Relaxed structures from a DFT study of the reaction AlH(CH3)2* → Al(CH3)2* + H* on Al/Ni-terminated NiAl(110) precovered with 7.5 Cl per nm²

They can include metastable forms and reference structures, such as a clean host or a free molecule. Learned potentials proposed many of the starting structures, and made any amorphous part.

A slab (Al32Cl7Ni32), relaxed in rev-vdW-DF2 with the first 32 atoms held:
71
Lattice="9.9787 0 0 -3.3262 9.408 0 0 0 25" pbc="T T F"
Ni 0 0 6
Al 2.495 0 6
Ni 4.989 0 6
Al 7.484 0 6
Al -0.832 2.352 6
Ni 1.663 2.352 6
Al 4.158 2.352 6
Ni 6.652 2.352 6
Ni -1.663 4.704 6
Al 0.832 4.704 6
Ni 3.326 4.704 6
Al 5.821 4.704 6
Al -2.495 7.056 6
Ni 0 7.056 6
Al 2.495 7.056 6
Ni 4.989 7.056 6
Al 0.832 1.176 8.037
Ni 3.326 1.176 8.037
Al 5.821 1.176 8.037
Ni 8.316 1.176 8.037
Ni 0 3.528 8.037
Al 2.495 3.528 8.037
Ni 4.989 3.528 8.037
Al 7.484 3.528 8.037
Al -0.832 5.88 8.037
Ni 1.663 5.88 8.037
Al 4.158 5.88 8.037
Ni 6.653 5.88 8.037
Ni -1.663 8.232 8.037
Al 0.832 8.232 8.037
Ni 3.326 8.232 8.037
Al 5.821 8.232 8.037
Al -0.815 2.325 10.03
Al 4.172 2.319 10.021
Al 0.846 4.698 9.974
Al 5.832 4.694 10.007
Al -2.477 7.057 10.01
Al 2.518 7.055 10.025
Al -0.797 9.399 10.041
Ni 0.032 0.004 10.145
Ni 5.027 0.005 10.149
Ni 1.682 2.341 10.126
Ni 6.661 2.326 10.108
Ni 3.325 4.674 10.106
Ni 8.324 4.678 10.085
Ni 5.006 7.036 10.117
Ni 0.016 7.053 10.088
Al 4.193 9.393 10.068
Ni 5.049 3.484 11.883
Ni -0.009 3.592 11.867
Ni 1.673 5.861 11.883
Ni 6.658 5.898 11.893
Ni 3.304 1.192 11.992
Ni 8.316 1.227 12.011
Ni 3.301 8.21 11.986
Ni -1.693 8.251 11.953
Al 7.497 3.51 12.145
Al -0.855 5.903 12.087
Al 0.869 8.191 12.145
Al 0.873 1.165 12.194
Al 5.873 1.161 12.214
Al 2.536 3.5 12.165
Al 4.157 5.873 12.16
Al 5.843 8.197 12.159
Cl 1.058 4.411 13.824
Cl 4.257 4.305 13.945
Cl 7.462 4.915 13.991
Cl -0.604 7.573 13.953
Cl 4.435 7.761 14.027
Cl 4.5 0.957 14.064
Cl 9.521 1.217 14.07
